{"compound": "Sn3MgSr2", "space_group": "Cm", "method": "LDA", "electronic density of states near the Fermi level (within about 0.2 eV) [states/eV per atom]": 0.289}
{"compound": "Fe4CrV", "space_group": "F-43m", "method": "optB88-vdW", "remark": "doubtful", "electronic density of states near the Fermi level (within about 0.2 eV) [states/eV per atom]": 1.108, "spin polarisation in the vicinity of the Fermi level [%]": 10.55, "largest single-site spin moment (m_max) [Bohr magnetons]": 2.708}
{"compound": "cubic NbBaO3", "system": "(110) biaxial strain, ε = -1%", "method": "PBEsol", "electronic density of states near the Fermi level (within about 0.2 eV) [states/eV per atom]": 0.239, "strain energy [meV/atom]": 2.891, "⟨σ_∥⟩ (tension positive) [GPa]": -3.312}
{"compound": "AsSe2", "space_group": "R-3m", "method": "optB86b-vdW", "electronic density of states near the Fermi level (within about 0.2 eV) [states/eV per atom]": 0.608}
{"compound": "NbTiSb", "space_group": "I4mm", "method": "vdW-DF3-opt1", "electronic density of states near the Fermi level (within about 0.2 eV) [states/eV per atom]": 0.641, "⟨v_F⟩ [10⁵ m/s]": 3.567}
{"compound": "SnSrS3", "space_group": "Pm-3m", "method": "r2SCAN", "electronic density of states near the Fermi level (within about 0.2 eV) [states/eV per atom]": 0.395}
{"compound": "AgPt6Zr", "space_group": "P4/mmm", "system": "(001) biaxial strain, ε = +1.2%", "method": "HSE06", "electronic density of states near the Fermi level (within about 0.2 eV) [states/eV per atom]": 0.644}
{"compound": "Al3Co4Ge", "space_group": "P4/mmm", "system": "at p = 10 GPa", "method": "PBEsol", "electronic density of states near the Fermi level (within about 0.2 eV) [states/eV per atom]": 0.523, "spin polarisation in the vicinity of the Fermi level [%]": 25.53, "largest single-site spin moment (m_max) [Bohr magnetons]": 0.494}